Calculations on triclinic Ga$_{5}$Rh$_{2}$ (space group P-1) with r²SCAN+SOC yield a density of states within about 0.4 eV of the Fermi energy of 0.206 states/eV per atom.
Calculations on C40 tantalum disilicide (space group P6$_{4}$22) with vdW-DF3-opt2 yield a density of states within about 0.4 eV of the Fermi energy of 0.303 states/eV per atom.
Calculations on trigonal AlW$_{4}$NbN$_{6}$ (space group P3m1) with optB88-vdW yield a density of states within about 0.4 eV of the Fermi energy of 0.621 states/eV per atom.
Calculations on tetragonal GaInYLa (space group P4mm) with DFT-LDA yield a density of states within about 0.4 eV of the Fermi energy of 0.620 states/eV per atom.
With r²SCAN+SOC, we obtain for Ta substituting for Ti in epsilon-Ti2N (space group P42/mnm) (1 in 16) a density of states within about 0.4 eV of the Fermi energy of 0.459 states/eV per atom.
Calculations on a neutral rhodium-on-hafnium antisite in cubic ZnRh$_{2}$Hf (space group Fm-3m) (calculated in a cell of 32 atoms) with r²SCAN+SOC yield a density of states within about 0.4 eV of the Fermi energy of 0.342 states/eV per atom.
With DFT (PBEsol), we obtain for niobium-site molybdenum in a sheet of Nb$_{2}$PdTe$_{6}$ (1 of 6 replaced) a density of states within about 0.4 eV of the Fermi energy of 0.353 states/eV per atom.
Calculations on Re substituting for Al (site 2 of 3) in WAl5 (space group P6322) (2.5% Re) with HSE06 hybrid DFT yield a density of states within about 0.4 eV of the Fermi energy of 0.169 states/eV per atom.
With DFT-LDA, we obtain for cobalt-site platinum (next to 8 Si) in tetragonal Co$_{3}$VSi$_{5}$ (space group I-4m2) (1 of 12 replaced) a density of states within about 0.4 eV of the Fermi energy of 0.327 states/eV per atom.
With r2SCAN meta-GGA, we obtain for gallium-site aluminum (site 3 of 3) in orthorhombic Ga$_{8}$AgMg$_{2}$ (space group Cmmm) (1 of 24 replaced) a density of states within about 0.4 eV of the Fermi energy of 0.330 states/eV per atom.
With BEEF-vdW, we obtain for monoclinic Co$_{5}$Rh$_{3}$ (space group P2/m) a density of states within about 0.4 eV of the Fermi energy of 1.342 states/eV per atom, a spin polarization around the Fermi energy of -42.20 % and a largest local magnetic moment (spin contribution) of 1.884 μB.
Calculations on Ba2SrIn (space group P4/mmm) with DFT-LDA yield a density of states within about 0.4 eV of the Fermi energy of 1.155 states/eV per atom.
Calculations on a neutral Ta vacancy in TaCoSi (space group Pnma) (24-atom cell) with optB88-vdW yield a density of states within about 0.4 eV of the Fermi energy of 0.641 states/eV per atom.
Calculations on the neutral boron vacancy in tetragonal Ir$_{2}$BaB$_{2}$ (space group I4/mmm) (calculated in a cell of 25 atoms) with BLYP yield a density of states within about 0.4 eV of the Fermi energy of 0.389 states/eV per atom.
Calculations on SrMg4Zn (space group Pmma) with r²SCAN+SOC yield a density of states within about 0.4 eV of the Fermi energy of 0.464 states/eV per atom.
Calculations on tetragonal GaIrBa$_{2}$N (space group P4/mmm) with HSE06 hybrid DFT yield a density of states within about 0.4 eV of the Fermi energy of 0.508 states/eV per atom.